InTaO4 [Pnc2] by r2SCAN shifted to the HSE06 gap → onset of direct absorption at 1 per μm 5.32 eV, computed onset above band gap 0.24 eV, onset of direct absorption at 10 per μm 5.67 eV, direct absorption at 589 nm 0.00 per μm, efficiency of an ideal solar cell 0.5 μm thick by direct absorption 0.0 %
rhombohedral KPaS3 [R-3] by r2SCAN+rVV10 shifted to the HSE06 gap → onset of direct absorption at 1 per μm 3.04 eV, computed onset above band gap 0.11 eV, onset of direct absorption at 10 per μm 3.23 eV, direct absorption at 589 nm 0.00 per μm, efficiency of an ideal solar cell 0.5 μm thick by direct absorption 4.1 %
tetragonal BaZrO3 [I4/mcm] by r2SCAN shifted to the HSE06 gap → onset of direct absorption at 1 per μm 4.96 eV, computed onset above band gap 0.26 eV, onset of direct absorption at 10 per μm 5.50 eV, direct absorption at 589 nm 0.00 per μm, efficiency of an ideal solar cell 0.5 μm thick by direct absorption 0.0 %
orthorhombic CaB4O7 [Pmn2_1] by r2SCAN shifted to the HSE06 gap → onset of direct absorption at 1 per μm 8.95 eV, computed onset above band gap 0.37 eV, onset of direct absorption at 10 per μm 9.05 eV, direct absorption at 589 nm 0.00 per μm, efficiency of an ideal solar cell 0.5 μm thick by direct absorption 0.0 %
triclinic GdPSeS3 [P-1] by r2SCAN+rVV10 shifted to the HSE06 gap → onset of direct absorption at 1 per μm 3.01 eV, computed onset above band gap 0.29 eV, onset of direct absorption at 10 per μm 3.60 eV, direct absorption at 589 nm 0.00 per μm, efficiency of an ideal solar cell 0.5 μm thick by direct absorption 3.8 %
monoclinic CsTl2IF2 [P2_1/m] by r2SCAN shifted to the HSE06 gap + SOC → onset of direct absorption at 1 per μm 3.62 eV, computed onset above band gap 0.08 eV, onset of direct absorption at 10 per μm 3.78 eV, direct absorption at 589 nm 0.00 per μm, efficiency of an ideal solar cell 0.5 μm thick by direct absorption 0.8 %
monoclinic FrRb5F6 [C2/m] by r2SCAN shifted to the HSE06 gap → onset of direct absorption at 1 per μm 7.39 eV, computed onset above band gap 0.21 eV, onset of direct absorption at 10 per μm 8.40 eV, direct absorption at 589 nm 0.00 per μm, efficiency of an ideal solar cell 0.5 μm thick by direct absorption 0.0 %
K3AgS2 [R-3c] by r2SCAN+rVV10 shifted to the HSE06 gap → onset of direct absorption at 1 per μm 4.00 eV, computed onset above band gap 0.61 eV, onset of direct absorption at 10 per μm 4.39 eV, direct absorption at 589 nm 0.00 per μm, efficiency of an ideal solar cell 0.5 μm thick by direct absorption 0.2 %
triclinic AgGaI2Br2 [P1] by r2SCAN+rVV10 shifted to the HSE06 gap → onset of direct absorption at 1 per μm 3.66 eV, computed onset above band gap 0.07 eV, onset of direct absorption at 10 per μm 4.04 eV, direct absorption at 589 nm 0.00 per μm, efficiency of an ideal solar cell 0.5 μm thick by direct absorption 0.7 %
K2N2Se [C2/c] by r2SCAN+rVV10 shifted to the HSE06 gap → onset of direct absorption at 1 per μm 2.86 eV, computed onset above band gap 0.09 eV, onset of direct absorption at 10 per μm 2.90 eV, direct absorption at 589 nm 0.00 per μm, efficiency of an ideal solar cell 0.5 μm thick by direct absorption 6.0 %
RbLaSiSe4 [P21/m] by r2SCAN+rVV10 shifted to the HSE06 gap → onset of direct absorption at 1 per μm 3.33 eV, computed onset above band gap 0.44 eV, onset of direct absorption at 10 per μm 3.66 eV, direct absorption at 589 nm 0.00 per μm, efficiency of an ideal solar cell 0.5 μm thick by direct absorption 2.1 %
C5H6O3 [P21/c] by r2SCAN+rVV10 shifted to the HSE06 gap → onset of direct absorption at 1 per μm 5.62 eV, computed onset above band gap 0.09 eV, onset of direct absorption at 10 per μm 6.35 eV, direct absorption at 589 nm 0.00 per μm, efficiency of an ideal solar cell 0.5 μm thick by direct absorption 0.0 %
trigonal LaRhTeO6 [P-31c] by r2SCAN shifted to the HSE06 gap → onset of direct absorption at 1 per μm 4.18 eV, computed onset above band gap 0.07 eV, onset of direct absorption at 10 per μm 4.51 eV, direct absorption at 589 nm 0.00 per μm, efficiency of an ideal solar cell 0.5 μm thick by direct absorption 0.0 %
monoclinic C12H10Li2O6 [C2/c] by r2SCAN+rVV10 shifted to the HSE06 gap → onset of direct absorption at 1 per μm 3.14 eV, computed onset above band gap 0.00 eV, onset of direct absorption at 10 per μm 3.53 eV, direct absorption at 589 nm 0.00 per μm, efficiency of an ideal solar cell 0.5 μm thick by direct absorption 3.0 %
Rb2Sn3Cl8 [C2/m] by r2SCAN+rVV10 shifted to the HSE06 gap → onset of direct absorption at 1 per μm 3.77 eV, computed onset above band gap 0.16 eV, onset of direct absorption at 10 per μm 4.14 eV, direct absorption at 589 nm 0.00 per μm, efficiency of an ideal solar cell 0.5 μm thick by direct absorption 0.3 %
tetragonal Na2SrF4 [I4_1/amd] by r2SCAN shifted to the HSE06 gap → onset of direct absorption at 1 per μm 8.43 eV, computed onset above band gap 0.03 eV, onset of direct absorption at 10 per μm 9.32 eV, direct absorption at 589 nm 0.00 per μm, efficiency of an ideal solar cell 0.5 μm thick by direct absorption 0.0 %
orthorhombic Ca2BiTaO6 [Cmc2_1] by r2SCAN shifted to the HSE06 gap + SOC → onset of direct absorption at 1 per μm 4.52 eV, computed onset above band gap 0.59 eV, onset of direct absorption at 10 per μm 4.94 eV, direct absorption at 589 nm 0.00 per μm, efficiency of an ideal solar cell 0.5 μm thick by direct absorption 0.0 %
orthorhombic BiVO4 by r2SCAN shifted to the HSE06 gap → onset of direct absorption at 1 per μm 3.73 eV, computed onset above band gap 0.00 eV, onset of direct absorption at 10 per μm 3.79 eV, direct absorption at 589 nm 0.00 per μm, efficiency of an ideal solar cell 0.5 μm thick by direct absorption 0.4 %
Fr2PaCl6 [P-3m1] by r2SCAN+rVV10 shifted to the HSE06 gap → onset of direct absorption at 1 per μm 4.67 eV, computed onset above band gap 1.27 eV, onset of direct absorption at 10 per μm 6.70 eV, direct absorption at 589 nm 0.00 per μm, efficiency of an ideal solar cell 0.5 μm thick by direct absorption 0.1 %
orthorhombic Rb4AuH3 [Pmmm] by r2SCAN+rVV10 shifted to the HSE06 gap → onset of direct absorption at 1 per μm 3.02 eV, computed onset above band gap 0.26 eV, onset of direct absorption at 10 per μm 3.45 eV, direct absorption at 589 nm 0.00 per μm, efficiency of an ideal solar cell 0.5 μm thick by direct absorption 5.2 %
Cs4HfS4 [I-42m] by r2SCAN+rVV10 shifted to the HSE06 gap → onset of direct absorption at 1 per μm 4.07 eV, computed onset above band gap 0.03 eV, onset of direct absorption at 10 per μm 4.53 eV, direct absorption at 589 nm 0.00 per μm, efficiency of an ideal solar cell 0.5 μm thick by direct absorption 0.0 %
trigonal GdYCu2O4 [P-3m1] by r2SCAN shifted to the HSE06 gap → onset of direct absorption at 1 per μm 4.04 eV, computed onset above band gap 0.10 eV, onset of direct absorption at 10 per μm 4.08 eV, direct absorption at 589 nm 0.00 per μm, efficiency of an ideal solar cell 0.5 μm thick by direct absorption 0.0 %
BaSr2PbS4 [Imma] by r2SCAN+rVV10 shifted to the HSE06 gap → onset of direct absorption at 1 per μm 3.34 eV, computed onset above band gap 0.12 eV, onset of direct absorption at 10 per μm 3.90 eV, direct absorption at 589 nm 0.00 per μm, efficiency of an ideal solar cell 0.5 μm thick by direct absorption 2.0 %
orthorhombic perovskite CsCaI3 by r2SCAN shifted to the HSE06 gap + SOC → onset of direct absorption at 1 per μm 4.92 eV, computed onset above band gap 0.07 eV, onset of direct absorption at 10 per μm 5.24 eV, direct absorption at 589 nm 0.00 per μm, efficiency of an ideal solar cell 0.5 μm thick by direct absorption 0.0 %
monoclinic SnSiO3 [P2/c] by r2SCAN shifted to the HSE06 gap → onset of direct absorption at 1 per μm 3.61 eV, computed onset above band gap 0.15 eV, onset of direct absorption at 10 per μm 4.33 eV, direct absorption at 589 nm 0.00 per μm, efficiency of an ideal solar cell 0.5 μm thick by direct absorption 0.8 %
Na3HoTm2S6 [C2/m] by r2SCAN shifted to the HSE06 gap (remark: 4f levels left out) → onset of direct absorption at 1 per μm 4.15 eV, computed onset above band gap 0.89 eV, onset of direct absorption at 10 per μm 4.21 eV, direct absorption at 589 nm 0.00 per μm, efficiency of an ideal solar cell 0.5 μm thick by direct absorption 0.0 %
tetragonal CsH4F5 [I4_1/a] by r2SCAN shifted to the HSE06 gap → onset of direct absorption at 1 per μm 9.79 eV, computed onset above band gap 0.23 eV, onset of direct absorption at 10 per μm 10.48 eV, direct absorption at 589 nm 0.00 per μm, efficiency of an ideal solar cell 0.5 μm thick by direct absorption 0.0 %
monoclinic C8H18N4O6 [P2_1/c] by r2SCAN+rVV10 shifted to the HSE06 gap → onset of direct absorption at 1 per μm 5.24 eV, computed onset above band gap 0.68 eV, onset of direct absorption at 10 per μm 6.64 eV, direct absorption at 589 nm 0.00 per μm, efficiency of an ideal solar cell 0.5 μm thick by direct absorption 0.0 %
monoclinic Na(H2S)(SeH) [C2/m] by r2SCAN+rVV10 shifted to the HSE06 gap → onset of direct absorption at 1 per μm 4.12 eV, computed onset above band gap 0.05 eV, onset of direct absorption at 10 per μm 4.80 eV, direct absorption at 589 nm 0.00 per μm, efficiency of an ideal solar cell 0.5 μm thick by direct absorption 0.0 %
triclinic Fr2Li2SiO4 [P-1] by r2SCAN shifted to the HSE06 gap → onset of direct absorption at 1 per μm 5.48 eV, computed onset above band gap 0.81 eV, onset of direct absorption at 10 per μm 6.18 eV, direct absorption at 589 nm 0.00 per μm, efficiency of an ideal solar cell 0.5 μm thick by direct absorption 0.0 %
weberite Na2CuGaF7 by r2SCAN shifted to the HSE06 gap → onset of direct absorption at 1 per μm 4.77 eV, computed onset above band gap 0.11 eV, onset of direct absorption at 10 per μm 6.27 eV, direct absorption at 589 nm 0.00 per μm, efficiency of an ideal solar cell 0.5 μm thick by direct absorption 0.0 %
monoclinic KTeO2Br [P2_1/m] by r2SCAN shifted to the HSE06 gap → onset of direct absorption at 1 per μm 3.83 eV, computed onset above band gap 0.28 eV, onset of direct absorption at 10 per μm 3.91 eV, direct absorption at 589 nm 0.00 per μm, efficiency of an ideal solar cell 0.5 μm thick by direct absorption 0.2 %